Computed values

hexagonal MnCoGe (space group #194) (+1% (0001) biaxial strain) was studied in GGA-PBEsol, where its calculated band gap equals 0.00 eV.
Within GGA-PBE, trigonal MgCdZn2O4 (space group #156) (ε_[11-20] = +1%, uniaxial) is found to have a mean electron mass of 0.16 electron masses.
Within GGA-PBEsol, monoclinic ordered Ga0.25Al0.75N (space group #6) (+1% (010) biaxial strain) (remark: without LO-TO splitting) is found to have a top optical phonon of 714 cm⁻¹.
Within HSE06@PBE, MoSTe (space group R3m) is found to have a calculated smallest direct gap of 2.047 eV.